compound & symmetry & functional & result \\
\hline
monoclinic CuCrHfS$_4$ & P2/m & r2SCAN shifted to the HSE06 gap & RI at 589 nm (vibration direction 45° from a) 3.18; n (λ = 589 nm, E at 43° to c) 3.83; n (E ∥ b, λ = 589 nm) 4.37 \\
SnNb2O6 & R3 & r2SCAN shifted to the HSE06 gap & RI at 589 nm (polarization ⊥ c) 2.36; refractive index at 589 nm for light polarized along c 2.42 \\
Cs4RhO5 & I4 & r2SCAN shifted to the HSE06 gap & RI at 589 nm (polarization ⊥ c) 2.69; refractive index at 589 nm for light polarized along c 2.07 \\
(NH4)4(HTeOF3)(HTeSO5F3)(SO4) & P1 & r2SCAN+rVV10 shifted to the HSE06 gap & n (λ = 589 nm, E at 35° to c) 1.58; n (λ = 589 nm, E at 25° to b) 1.62; RI at 589 nm (vibration direction 51° from a) 1.64 \\
rhombohedral Na$_3$MnIn$_3$Br$_8$ & R$\bar{3}$m & r2SCAN+U+rVV10 shifted to the HSE06 gap & RI at 589 nm (polarization ⊥ c) 2.05; refractive index at 589 nm for light polarized along c 2.15 \\
monoclinic CaZr(PO$_4$)$_2$ & C2/m & r2SCAN shifted to the HSE06 gap & n (E ∥ b, λ = 589 nm) 1.69; n (λ = 589 nm, E at 39° to c) 1.72; RI at 589 nm (vibration direction 39° from a) 1.74 \\
PbPtO2 & Imma, #74 & r2SCAN shifted to the HSE06 gap+SOC & n$_a$(589 nm) 3.04; n (E ∥ b, λ = 589 nm) 3.53; refractive index at 589 nm for light polarized along c 3.64 \\
monoclinic AgGa$_2$O$_2$(PO$_4$) & C2/c & r2SCAN shifted to the HSE06 gap & RI at 589 nm (vibration direction 3° from a) 1.74; n (E ∥ b, λ = 589 nm) 1.74; refractive index at 589 nm nearly normal to the ab plane 1.75 \\
Tl2Ni2TeO6 & C2/m & r2SCAN+U shifted to the HSE06 gap & refractive index n for 589 nm light polarised normal to (001) 2.42; n (E ∥ b, λ = 589 nm) 2.50; n$_a$(589 nm) 2.65 \\
monoclinic PbFePuO$_5$ & C2/c & r2SCAN+U shifted to the HSE06 gap & n (E ∥ b, λ = 589 nm) 2.30; RI at 589 nm (vibration direction 29° from a) 2.32; n (λ = 589 nm, E at 53° to c) 2.37 \\
trigonal RbGeVBr$_6$ & P312 & r2SCAN+U+rVV10 shifted to the HSE06 gap & RI at 589 nm (polarization ⊥ c) 1.63; refractive index at 589 nm for light polarized along c 1.98 \\
rhombohedral Ba$_2$CuO$_2$Cl & R$\bar{3}$m & r2SCAN shifted to the HSE06 gap & RI at 589 nm (polarization ⊥ c) 1.90; refractive index at 589 nm for light polarized along c 1.82 \\
Bi2MgS4 & C2/m & r2SCAN shifted to the HSE06 gap & refractive index at 589 nm nearly normal to the ab plane 3.17; RI at 589 nm (vibration direction 9° from a) 3.25; n (E ∥ b, λ = 589 nm) 3.39 \\
monoclinic Ba$_2$Ag$_2$CuZnF$_{14}$ & C2/c & r2SCAN shifted to the HSE06 gap & n (λ = 589 nm, E at 9° to b) 1.87; RI at 589 nm (vibration direction 32° from a) 2.00; n (λ = 589 nm, E at 33° to c) 2.13 \\
AgCuAs2O6 & C2/c, #15 & r2SCAN shifted to the HSE06 gap & n (λ = 589 nm, E at 13° to c) 1.95; n (E ∥ b, λ = 589 nm) 2.03; RI at 589 nm (vibration direction 30° from a) 2.20 \\
Pb4AtBr7 & P3m1 & r2SCAN+rVV10 shifted to the HSE06 gap & RI at 589 nm (polarization ⊥ c) 2.44; refractive index at 589 nm for light polarized along c 2.34 \\
monoclinic Ra$_2$NpCmO$_6$ & C2/m & r2SCAN shifted to the HSE06 gap & index of refraction for 589 nm light polarized perpendicular to the bc-plane 2.06; refractive index at 589 nm for light polarized along c 2.13; n (E ∥ b, λ = 589 nm) 2.13 \\
triclinic (C$_6$H$_{10}$N$_2$)(ClO$_4$)$_2$ & P$\bar{1}$ & r2SCAN+rVV10 shifted to the HSE06 gap & n (λ = 589 nm, E at 35° to c) 1.58; n (λ = 589 nm, E at 25° to b) 1.76; RI at 589 nm (vibration direction 47° from a) 1.77 \\
Cs2Sb2OF10 & P2/c & r2SCAN shifted to the HSE06 gap & n (E ∥ b, λ = 589 nm) 1.48; n (λ = 589 nm, E at 38° to c) 1.48; RI at 589 nm (vibration direction 48° from a) 1.50 \\
tetragonal GdY(PO$_4$)$_2$ & I$\bar{4}$m2 & r2SCAN shifted to the HSE06 gap & RI at 589 nm (polarization ⊥ c) 1.68; refractive index at 589 nm for light polarized along c 1.75 \\
orthorhombic K$_2$CoF$_5$ & Pmmm & r2SCAN+U shifted to the HSE06 gap & n$_a$(589 nm) 1.45; n (E ∥ b, λ = 589 nm) 1.48; refractive index at 589 nm for light polarized along c 1.48 \\
tetragonal Ga$_4$SnSb$_2$Se & I$\bar{4}$2m & r2SCAN+rVV10 shifted to the HSE06 gap & RI at 589 nm (polarization ⊥ c) 4.59; refractive index at 589 nm for light polarized along c 4.46 \\
monoclinic Li$_5$UO$_5$ & C2/m & r2SCAN+U shifted to the HSE06 gap & n (λ = 589 nm, E at 25° to c) 1.84; n (λ = 589 nm, E at 3° to b) 1.84; RI at 589 nm (vibration direction 46° from a) 1.87 \\
monoclinic SnP$_4$O$_{12}$ & C2/c & r2SCAN shifted to the HSE06 gap & RI at 589 nm (vibration direction 53° from a) 1.61; n (E ∥ b, λ = 589 nm) 1.63; n (λ = 589 nm, E at 26° to c) 1.63 \\